Computed values

bare Co(0001) slab, reaction Ru(EtCp)2 → C14H17Ru* + H* (by C-H scission; Ru(EtCp)2 = bis(ethylcyclopentadienyl)ruthenium) at a full inhibitor layer of acetic acid (bound by AcOH → C2H3O2* + ½ H2; 6.8 per nm²), less one molecule per cell,, slab cell with a surface area of 1.47 nm² by r2SCAN+rVV10 -> interatomic distance between the reacting carbon and hydrogen atoms at the transition state 1.71 angstrom, interatomic distance between the reacting hydrogen and cobalt atoms at the transition state 1.83 angstrom, interatomic distance between the reacting carbon and cobalt atoms at the transition state 2.21 angstrom
gas-phase dissociative electron attachment e⁻ + BCl(NMe2) → BCl + NMe2⁻ by CCSD(T)//ωB97X-D3(BJ) (remark: not checked against measurements) -> thermochemical threshold at 0 K 3.06 eV
hexagonal Ba5Al5Sn (space group P-6m2), relaxed using the r2SCAN functional by HSE06 + Boltzmann transport with a constant relaxation time (remark: the same calculation in r2SCAN missed its lab check on Hall coefficients for a constant mean free path) -> ordinary Hall coefficient R0 at 295 K in a weak field parallel to a (negative for electron-like carriers) 9.32 ×10⁻¹⁰ m³/C, low-field ordinary Hall coefficient RH at 295 K for B ∥ c -14.4 ×10⁻¹⁰ m³/C, low-field ordinary Hall constant at 295 K, averaged over field directions (positive if hole-like) 1.42 ×10⁻¹⁰ m³/C
the gas-phase dissociative electron attachment e⁻ + SnFBr3 → SnBr3 + F⁻ by r2SCAN-D4//ωB97X-D3(BJ) (remark: not checked against measurements) -> thermochemical threshold at 0 K 1.17 eV
gaseous TiEtCl, name: chloro(ethyl)titanium by binary-encounter-Bethe (BEB) theory on Hartree-Fock orbitals with an ωB97M-V threshold (remark: not checked against measurements; its ionization threshold is unsure; Hartree-Fock's electronic state may differ from DFT's) -> σ_ion (total, electron impact, 8 eV) 0.0992 Å², σ_ion (total, electron impact, 10 eV) 0.373 Å², σ_ion (total, electron impact, 12 eV) 0.904 Å², σ_ion (total, electron impact, 15 eV) 2.49 Å², σ_ion (total, electron impact, 20 eV) 5.35 Å², σ_ion (total, electron impact, 30 eV) 9.16 Å²
Si DB backed by three O atoms near the Si0.75Ge0.25(110)/SiO2 interface, Si0.75Ge0.25 strained to Si, 4.3 Å into the amorphous SiO2 from interface 2, Fermi level at the VBM of Si0.75Ge0.25, against H2 molecules by HISS (remark: one site in one model; not checked against measurements) -> formation energy starting from the H-saturated site, charge state q = +1 1.27 eV, formation energy starting from the H-saturated site, charge state q = 0 2.06 eV, formation energy starting from the H-saturated site, charge state q = -1 4.16 eV
wurtzite GaN co-doped with Mg (4.17% of cation sites) and Ti (4.17% of cation sites), no applied stress, one SQS realization with cell contents Ga44Mg2Ti2N48 by DFT-r2SCAN (remark: the same calculation in r2SCAN+rVV10 missed its lab check) -> electronic dielectric constant in the basal plane 5.47, electronic contribution-only relative permittivity ε∞,33, 3 ∥ c 5.65
bixbyite indium oxide, N-Ge pair (N_O–Ge_In), charge 0, on the In site with 6 O at 2.18 Å, atom: N with 1 Ge at 1.92 Å and 3 In at 2.15 to 2.20 Å, part of the defect by PBEsol ΔSCF on r2SCAN geometries (remark: such values missed their lab check) -> N 1s XPS chemical shift vs. N on the O site (q = -1) 0.67 eV